Computed values

Formula; Case; Functional; Remark; EB(Hf 4f7/2) (adsorbate-free surface E_vac = 0, calibrated to one experimental line) [eV]
OH-terminated m-HfO2(001) (7.6 bridging OH nm⁻²); "surface Hf atom (bonded to 6 O, and to F of the adsorbate; 1.1 Å below the adsorbate-free surface's top heavy atom) beside intact adsorbed HF, surface coverage 0.95 nm⁻²"; HSE06 ΔSCF on r2SCAN+rVV10 geometries; "its lab check passed, but had no case like this; its calibration, in a metal, may not carry over; at best metastable, as a reacted form is lower; less sure for a transition metal in a compound"; 21.63